First-principles data

1. indium orthophosphate (InPO4) (P3121): r²SCAN (remark: doubtful) harmonic mean of the directional hole effective masses 3.514 m₀
2. Ga3Al3NAs5 (Pmm2), +1.6% equibiaxial strain in (001), other strain components zero: PBE harmonic mean of the directional hole effective masses 0.124 m₀, strain energy per atom 5.416 meV atom⁻¹, average in-plane stress (tensile positive) 2.476 GPa